Computed values

Task: estimate the rev-vdW-DF2//r²SCAN+rVV10 result for the reaction MoOCl4 → MoOCl3* + Cl* at a full inhibitor layer of butylphosphonic acid (bound by BuPO3H2 → PC4H10O3* + ½ H2; 5.4 per nm²), less one molecule per cell, on clean W(110) (slab cell with a surface area of 1.48 nm²) (remark: not checked against measurements; the inhibitors move aside, over an unknown barrier; the reference layer relaxed to a lower form).
Answer: ΔE‡ relative to the separated reactants -1.22 eV

Task: estimate the HSE06-D3(BJ)//r²SCAN+rVV10 result for the reaction Cl(g) + H* → HCl(g) (abstraction by a radical) at a surface Si atom at a step's edge on H-covered Si(001)-2×1 with unrebonded SB steps (4.73 nm² cell) (remark: r2SCAN+rVV10 missed its lab check on barriers; a barrierless path may exist; other bonds change too).
Answer: ΔETS with reactants at infinite separation as reference -0.75 eV and ΔE‡_rev (adsorbed products) 0.66 eV

Q: What does r²SCAN+rVV10 give for the reaction [C4H10O3P]H* + Ru(EtCp)2 → [C4H10O3P]Ru(EtCp)* + EtCpH (Ru(EtCp)2 = bis(ethylcyclopentadienyl)ruthenium) at a full inhibitor layer of butylphosphonic acid (bound by BuPO3H2 + OH* → PC4H10O3* + H2O; 3.3 per nm²) on amorphous HfO2 surface with an OH density of 6.7 nm⁻² (slab cell with a surface area of 1.19 nm²) (remark: not checked against measurements; from a constrained structure, not a true saddle; one patch of a glass that a learned potential made)?
A: The ΔE‡ relative to the separated reactants is 2.04 eV and the Ea from the adsorbed state is 2.82 eV.

Q: What does rev-vdW-DF2//r²SCAN+rVV10 give for the reaction CoCp2 → C10H9Co* + H* (by C-H scission; CoCp2 = bis(cyclopentadienyl)cobalt) at a full inhibitor layer of (dimethylamino)trimethylsilane (bound by SiMe3(NMe2) → SiC5H14N* + ½ H2; 2.0 per nm²), less one molecule per cell, on clean Co(0001) (slab cell with a surface area of 1.47 nm²) (remark: not checked against measurements; its electronic state is in doubt)?
A: The ΔE‡ relative to the separated reactants is -0.85 eV, the Ea from the adsorbed state is 0.30 eV, the transition-state energy difference between the inhibited and uninhibited surfaces (inhibited − uninhibited, each at its best site) is 0.20 eV and the energy change of reaction from isolated reactants to adsorbed products is -1.59 eV.

Task: estimate the optB88-vdW//r²SCAN+rVV10 result for the reaction [C5H9O2]* + HfCl4 → Cl* + [C5H9O2]HfCl3 at a full inhibitor layer of pivalic acid (bound by tBuCOOH + OH* → C5H9O2* + H2O; 2.8 per nm²), less one molecule per cell, on amorphous SiO2 surface with an OH density of 4.1 nm⁻² (slab cell with a surface area of 1.45 nm²) (remark: not checked against measurements; one patch of a glass that a learned potential made; the slab has a lower form).
Answer: ΔE‡ relative to the separated reactants 0.35 eV, Ea from the adsorbed state 1.59 eV, energy change of reaction from isolated reactants to adsorbed products -0.41 eV and net reaction energy with reactants and products at infinite separation 0.35 eV

Q: What does optB88-vdW//r²SCAN+rVV10 give for the reaction Ru(dmbd)(CO)3 → RuC9H10O3(NH2)* (in which the surface's Si-N bond parts, with what it took from the surface in brackets; Ru(dmbd)(CO)3 = tricarbonyl(2,3-dimethylbutadiene)ruthenium) at a full inhibitor layer of acetylacetone (enol) (bound by Hacac + NH2* → C5H7O2* + NH3; 3.4 per nm²) on amorphous Si3N4 with 4.3 NH2 and 4.3 NH per nm² (1.16 nm² cell) (remark: not checked against measurements; from a constrained structure, not a true saddle; its edge-sharing tetrahedra may be unusually reactive; one patch of a glass that a learned potential made; other bonds change too; the slab has a lower form)?
A: The ΔE‡ relative to the separated reactants is 3.37 eV, the Ea from the adsorbed state is 4.14 eV and the transition-state energy difference between the inhibited and uninhibited surfaces (inhibited − uninhibited, each at its best site) is 2.52 eV.

Task: estimate the rev-vdW-DF2//r²SCAN+rVV10 result for the reaction [C4H12NSi]* + Ru(tmm)(CO)3 → [C4H12NSi]Ru(tmm)(CO)2* + CO (Ru(tmm)(CO)3 = tricarbonyl(trimethylenemethane)ruthenium) at a full inhibitor layer of bis(dimethylamino)dimethylsilane (bound by SiMe2(NMe2)2 + H* → SiC4H12N* + C2H7N; 3.1 per nm²) on amorphous Ta2O5 with 4.7 OH per nm² (1.27 nm² cell) (remark: not checked against measurements; an unconfirmed saddle; one patch of a glass that a learned potential made; the slab has a lower form).
Answer: ΔE‡ relative to the separated reactants 1.48 eV and Ea from the adsorbed state 1.85 eV

Task: estimate the r²SCAN+rVV10 result for the reaction O-H* + MoCp2H2 → O-MoH2(C5H5)* + CpH (MoCp2H2 = bis(cyclopentadienyl)dihydridomolybdenum) at a full inhibitor layer of (dimethylamino)trimethylsilane (bound by SiMe3(NMe2) + H* → SiC3H9* + C2H7N; 2.7 per nm²), less one molecule per cell, on amorphous Al2O3 surface with an OH density of 7.2 nm⁻² (slab cell with a surface area of 1.11 nm²) (remark: not checked against measurements; one patch of a glass that a learned potential made; the slab has a lower form).
Answer: ΔE‡ relative to the separated reactants 1.40 eV, Ea from the adsorbed state 2.28 eV, transition-state energy difference between the inhibited and uninhibited surfaces (inhibited − uninhibited, each at its best site) 0.79 eV, energy change of reaction from isolated reactants to adsorbed products 0.55 eV and net reaction energy with reactants and products at infinite separation 0.72 eV

Task: estimate the rev-vdW-DF2//r²SCAN+rVV10 result for the reaction Mo(NMe2)4 → C8H23MoN4* + H* (by C-H scission; Mo(NMe2)4 = tetrakis(dimethylamido)molybdenum) at a full inhibitor layer of acetylacetone (enol) (bound by Hacac → C5H7O2* + ½ H2; 3.3 per nm²), less one molecule per cell, on bare Mo(110) (1.54 nm² cell) (remark: not checked against measurements; an unconfirmed saddle).
Answer: ΔE‡ relative to the separated reactants 0.16 eV, Ea from the adsorbed state 0.99 eV and transition-state energy difference between the inhibited and uninhibited surfaces (inhibited − uninhibited, each at its best site) 3.70 eV

Q: What does optB88-vdW//r²SCAN+rVV10 give for the reaction [C2H3O2]* + Ru(PhEt)(Et-chd) → [C2H3O2]Ru(PhEt)* + Et-chd (Ru(PhEt)(Et-chd) = (1-ethyl-1,4-cyclohexadiene)(ethylbenzene)ruthenium) at a full inhibitor layer of acetic acid (bound by AcOH → C2H3O2* + ½ H2; 7.6 per nm²) on clean Ru(0001) (slab cell with a surface area of 1.57 nm²) (remark: not checked against measurements; a higher saddle may lie on the way; from a constrained structure, not a true saddle)?
A: The ΔE‡ relative to the separated reactants is 2.61 eV and the Ea from the adsorbed state is 3.29 eV.

Q: What does optB88-vdW//r²SCAN+rVV10 give for the reaction N-H* + Hf(NO3)4 → N-Hf(NO3)3* + HNO3 on AlN(0001) with θ(NH2) = 0.75 and θ(NH3) = 0.25 per top-layer Al atom (slab cell with a surface area of 1.00 nm²) (remark: r2SCAN+rVV10 missed its lab check on barriers; a higher saddle may lie on the way; the polar slab has an unscreened field)?
A: The ΔE‡ relative to the separated reactants is 0.86 eV.

Task: estimate the rev-vdW-DF2//r²SCAN+rVV10 result for the reaction MoCl5 → MoCl4* + Cl* at a full inhibitor layer of ethanol (bound by EtOH → C2H5O* + ½ H2; 6.7 per nm²), less one molecule per cell, on clean TiN(100) (slab cell with a surface area of 1.78 nm²) (remark: not checked against measurements; from a constrained structure, not a true saddle).
Answer: ΔE‡ relative to the separated reactants -1.45 eV, Ea from the adsorbed state 0.57 eV and transition-state energy difference between the inhibited and uninhibited surfaces (inhibited − uninhibited, each at its best site) 3.38 eV

Task: estimate the optB88-vdW//r²SCAN+rVV10 result for the reaction HfCl4 → HfCl3* + Cl* at a full inhibitor layer of acetylacetone (enol) (bound by Hacac → C5H7O2* + ½ H2; 2.7 per nm²) on clean Cu(111) (slab cell with a surface area of 1.48 nm²) (remark: not checked against measurements; the inhibitors move aside, over an unknown barrier).
Answer: ΔE‡ relative to the separated reactants -1.63 eV, Ea from the adsorbed state 0.23 eV, transition-state energy difference between the inhibited and uninhibited surfaces (inhibited − uninhibited, each at its best site) -0.93 eV and energy change of reaction from isolated reactants to adsorbed products -2.44 eV

Q: What does optB88-vdW//r²SCAN+rVV10 give for the reaction O-H* + Ru(EtCp)2 → O-Ru(EtCp)* + EtCpH (Ru(EtCp)2 = bis(ethylcyclopentadienyl)ruthenium) at a full inhibitor layer of aniline (bound by aniline + OH* → C6H6N* + H2O; 2.7 per nm²) on amorphous TiO2 surface with an OH density of 4.1 nm⁻² (slab cell with a surface area of 1.46 nm²) (remark: not checked against measurements; one patch of a glass that a learned potential made)?
A: The ΔE‡ relative to the separated reactants is 1.02 eV, the Ea from the adsorbed state is 2.46 eV, the transition-state energy difference between the inhibited and uninhibited surfaces (inhibited − uninhibited, each at its best site) is 0.99 eV, the energy change of reaction from isolated reactants to adsorbed products is 0.00 eV and the net reaction energy with reactants and products at infinite separation is 1.38 eV.